First-principles data

| crystal | symmetry | functional | result |
|---|---|---|---|
| HfWZn₄ | F4̄3m | HSE06 hybrid DFT | formation energy -0.04 eV/atom |
| STa₆Te₃ | Amm2 | rVV10 | volume 22.4 Å³/atom |
| Ba₂Br₇Ca₂I | Cm | rVV10 | lowest optical phonon at the zone centre (negative if imaginary) 14.25 cm⁻¹ |
| Co₂LaMn₂P₄Y | C222 | DFT (PBEsol) | elastic Debye temperature 512.9 K |
| CdSbO2F | P21/m | rVV10 | lattice constant a 5.346 Å; lattice constant b 4.033 Å; lattice constant c 7.493 Å; density 5.909 g/cm³; mean distance to the nearest neighbour 2.091 Å; β of the conventional cell 97.20 ° |
| BSeTa | R3̄m | LDA (VWN) | density of states within about 0.2 eV of the Fermi level 0.198 states/eV per atom |
| CuZnZr | P6̄m2 | DFT (PBEsol) | density of states within about 0.2 eV of the Fermi level 0.587 states/eV per atom; mean Fermi velocity 4.329 10⁵ m/s; Drude plasma energy (mean over directions) 4.757 eV; Drude plasma energy (along c) 7.027 eV; resistivity times mean free path, ρλ (mean over directions) 10.99 10⁻¹⁶ Ω m²; resistivity times mean free path, ρλ (in the basal plane) 23.08 10⁻¹⁶ Ω m² |
| TiIrAl3 | P3m1 | PET-MAD-S 1.6 (machine-learned potential) | volume 17.1 Å³/atom |